Calculated properties

ordered KTa0.75Nb0.25O3 (R-3m, rhombohedral), Sr_K (site 1 of 2), 1 in every 8 substituted / rMS-RPBEl (remark: doubtful: it includes the strain energy of another functional's geometry) / substitution energy -2.28 eV
In3Al2P3Sb2 (Cm) / PET-MAD-S 1.6 (machine-learned potential) / shear modulus (Hill average) 30.33 GPa / Young's modulus (Hill average) 77.62 GPa / Poisson's ratio (Hill average) 0.280 / Vickers hardness (empirical estimate) 4.580 GPa / longitudinal speed of sound in a polycrystal 4.657 km/s / transverse speed of sound in a polycrystal 2.576 km/s
VFe5S8 (Pm) / SCAN+rVV10 / density of states within about 0.4 eV of the Fermi level 0.624 states/eV per atom
CaPd2Au4 (I4/mmm, tetragonal), Cd_Au, 1 in every 16 substituted / rev-vdW-DF2 (remark: doubtful: it includes the strain energy of another functional's geometry) / substitution energy -0.21 eV
Sc2Sb (P4/nmm), (101) surface, 11.0 Å film / PET-OMat-S (machine-learned potential) / surface energy 1.25 J/m²
ordered Ge0.75Si0.25 (P-1, triclinic), V_Ge[0] (site 2 of 6), 32-atom simulation cell / r²SCAN / computed gap between filled and empty levels 0.000 eV
Ag3AuAl4S2Te6 (P1, triclinic) / PET-OMAD-S+D3(BJ) (machine-learned potential) / energy of formation -0.30 eV per atom
ScPtAgIn, slab model of the (110) surface, thickness ~12 Å, Au replacing the outermost Ag atoms / MS0 (remark: doubtful) / density of states within about 0.2 eV of the Fermi level 0.467 states/eV per atom
Fr2Na3Br5 (C2/m, monoclinic) / GGA-PBEsol / computed band gap 3.69 eV
ZnMnAsO (P4mm), neutral As interstitial, 32-atom cell / HSE / net spin moment of the cell 2.193 μB / largest spin moment on one atom 4.442 μB
V8Ga4BC3 (R3m, rhombohedral) / LDA (remark: doubtful: it includes the strain energy of another functional's geometry) / energy of formation -0.52 eV per atom
MgLa2CBi (P4/mmm), neutral C-on-Bi antisite, 40-atom cell / GGA-PBEsol (remark: doubtful) / density of states within about 0.4 eV of the Fermi level 0.440 states/eV per atom